When hexagonal Ca1 I1 N1 Sr1 [#187] is calculated with GGA-PBEsol, the hole effective mass (harmonic mean over directions) is 4.722 m0, the G_VRH is 30.81 GPa, the VRH Young's modulus is 76.93 GPa, the total-energy difference E − E_R-3m is -1.65 meV atom⁻¹ and the VRH Poisson's ratio is 0.249.
When monoclinic Mn2 S6 Ta1 [#12] (non-spin-polarized) is calculated with r²SCAN+D3(BJ), the calculated electronic band gap is 0.00 eV.
When tetragonal Cd1 O4 Sn3 [#107] is calculated with HSE06+D3(BJ), the calculated electronic band gap is 0.86 eV.
We ran GGA-PBEsol on Pb2MgSbBi [Cmc21] and found that its atomic volume is 30.3 A^3/atom.
When tetragonal Co2 Cr1 Mo1 Ti4 [#123] is calculated with r²SCAN, the polycrystalline shear wave velocity is 3.301 km/s and the Debye temperature (elastic) is 450.9 K.
We ran GGA-PBEsol on Ba2PdTe [R-3m] and found that its electron band mass is 0.25 m0.
We ran r²SCAN on M'-type lutetium tantalate (+1.5% biaxial (010) strain at constant perpendicular cell length) and found that its energy at which optical absorption first reaches 10 per micrometre is 5.019 eV, its power reflection coefficient at 589 nm is 13.99 %, its index of refraction n for 589 nm light is 2.195, its 589 nm extinction coefficient is 0.000, its index of refraction n for 193 nm light is 2.425 and its 193 nm extinction coefficient is 1.040.
We ran r²SCAN on hexagonal SrO (strontium oxide) [#194] (+2% biaxial (11-20) strain at constant perpendicular cell length) and found that its hole effective mass (harmonic mean over directions) is 0.857 m0, its median optical transition energy is 8.691 eV, its elastic strain energy is 8.743 meV atom⁻¹ and its average of the two in-plane principal stresses (tension taken as positive) is 4.198 GPa.